Calculated properties

Calculations on the reaction Al-O + H2 → Al-H + H-O of one molecule with one Al-O bond in amorphous-phase Al2SiO5 (at the transition state for one representative 1.76 Å Al–O bond, attacked Al coordinated by 4 O, leaving O by 3 Al at 114° and 128° to that bond) with r2SCAN+rVV10 (remark: a learned potential made the glass; the attacked bond doesn't fully break; a higher saddle may lie on the way) yield a distance from the attacked Al to the leaving O of 1.99 Å, a distance from the attacked Al to the molecule's attacking H of 1.72 Å, a distance from the molecule's attacking H to the transferred H of 1.50 Å and a distance from the leaving O to the transferred H of 1.04 Å.
With r2SCAN+rVV10, we obtain for the reaction Al-O + CH3OH → Al-OCH3 + H-O of one molecule with one Al-O bond in amorphous-phase LaAlO3 (at one 1.72 Å bond picked for a low transition state, with the attacked Al bonded to 4 O, and the leaving O to 1 Al and 2 La at angles of 103° and 143° to the bond, with the molecule beside it, before it reacts) (remark: a learned potential made the glass; other bonds change too) a distance from the attacked Al to the leaving O of 1.74 Å, a distance from the attacked Al to the molecule's O of 3.10 Å, a distance from the molecule's O to the transferred H of 1.01 Å and a distance from the leaving O to the transferred H of 1.60 Å.